Pd2Si (P-62m), added Ir atom, having taken the site of one Pd, which it pushed off by r²SCAN => Bader charge of Ir -1.47 e, magnetic moment of Ir 0 μB, relaxation volume 18.3 Å³, shortest Ir-Si distance 2.32 Å, shortest Ir-Pd distance 2.75 Å
pristine Ir(111), surface Ir atom (bonded to 9 Ir, and to Ti of the adsorbate; 0.1 Å above the adsorbate-free surface's top heavy atom) beside the adsorbed product of the step Ti(NMe2)4 → Ti(NMe2)3* + NMe2*, surface coverage 0.98 nm⁻² by r2SCAN on r2SCAN+rVV10 geometries (remark: the product may have lower forms) => Bader charge of Ir (ground state) -0.37 e, Bader charge of Ir (with the core hole, counting its charge) -0.49 e